Calculated properties

When Cu2TeS3 (Cc) is calculated with DFT-r2SCAN (remark: signs depend on the cell's orientation), the piezoelectric constant e31 is 0.32 C/m2, the piezoelectric constant e32 is 0.26 C/m2, the piezoelectric constant e33 is 0.72 C/m2 and the piezoelectric constant e35 is 0.19 C/m2.
When Ag2BaSe2SiTe2 (No. 5) is calculated with r2SCAN+rVV10 and r2SCAN (remark: signs depend on the cell's orientation), the piezoelectric constant e14 is 0.02 C/m2, the piezoelectric constant e16 is -0.31 C/m2, the piezoelectric constant e21 is -0.53 C/m2, the piezoelectric constant e22 is -0.20 C/m2, the piezoelectric constant e23 is -0.27 C/m2 and the piezoelectric constant e25 is 0.07 C/m2.
We ran r2SCAN+U and HSE06 on Ca2O8V3 (No. 173) (remark: signs depend on the cell's orientation) and found that its piezoelectric constant e14 is -1.31 C/m2, its piezoelectric constant e15 is 0.41 C/m2, its piezoelectric constant e31 is 0.37 C/m2 and its piezoelectric constant e33 is 0.28 C/m2.
When O7ReTb3 (No. 38) is calculated with r2SCAN and HSE06 (remark: signs depend on the cell's orientation), the piezoelectric constant e15 is 0.15 C/m2, the piezoelectric constant e24 is -0.75 C/m2, the piezoelectric constant e31 is 0.16 C/m2, the piezoelectric constant e32 is -0.52 C/m2 and the piezoelectric constant e33 is -1.73 C/m2.
We ran DFT-r2SCAN on CaGe2N4Sr (No. 82) (remark: signs depend on the cell's orientation) and found that its piezoelectric constant e14 is 0.54 C/m2, its piezoelectric constant e15 is 0.24 C/m2, its piezoelectric constant e31 is 0.34 C/m2 and its piezoelectric constant e36 is 2.42 C/m2.
We ran DFT-r2SCAN on AlCa3Na3P4 (No. 186) (remark: signs depend on the cell's orientation) and found that its piezoelectric constant e15 is 0.09 C/m2, its piezoelectric constant e31 is 0.25 C/m2 and its piezoelectric constant e33 is -0.46 C/m2.
When Rb2S3 (rubidium trisulfide) (No. 36) is calculated with r2SCAN+rVV10 and r2SCAN (remark: signs depend on the cell's orientation), the piezoelectric constant e15 is -0.01 C/m2, the piezoelectric constant e24 is -0.04 C/m2, the piezoelectric constant e31 is 0.18 C/m2, the piezoelectric constant e32 is -0.02 C/m2 and the piezoelectric constant e33 is -0.04 C/m2.
When CuF6MgRh (No. 102) is calculated with DFT-r2SCAN (remark: signs depend on the cell's orientation), the piezoelectric constant e15 is -0.47 C/m2, the piezoelectric constant e31 is 0.03 C/m2 and the piezoelectric constant e33 is 0.48 C/m2.
We ran DFT-r2SCAN on Ag5AuF8 (I-4) (remark: signs depend on the cell's orientation) and found that its piezoelectric constant e14 is -0.04 C/m2, its piezoelectric constant e15 is -0.17 C/m2, its piezoelectric constant e31 is -0.11 C/m2 and its piezoelectric constant e36 is -0.20 C/m2.
When Cu2HgSiSe2S2 (Fmm2) is calculated with DFT-r2SCAN (remark: signs depend on the cell's orientation), the piezoelectric constant e15 is -0.68 C/m2, the piezoelectric constant e24 is 0.41 C/m2, the piezoelectric constant e31 is 0.22 C/m2, the piezoelectric constant e32 is 0.26 C/m2 and the piezoelectric constant e33 is 0.15 C/m2.
We ran r2SCAN+rVV10 and r2SCAN on Mg2CdTeSe2 (Cmc21) (remark: signs depend on the cell's orientation) and found that its piezoelectric constant e15 is -0.15 C/m2, its piezoelectric constant e24 is -0.16 C/m2, its piezoelectric constant e31 is -0.14 C/m2, its piezoelectric constant e32 is -0.15 C/m2 and its piezoelectric constant e33 is 0.33 C/m2.
We ran r2SCAN+rVV10 and r2SCAN on C12H6N4O2Zn (No. 7) (remark: signs depend on the cell's orientation) and found that its piezoelectric constant e31 is 0.01 C/m2, its piezoelectric constant e32 is -0.10 C/m2, its piezoelectric constant e33 is 0.06 C/m2 and its piezoelectric constant e35 is -0.05 C/m2.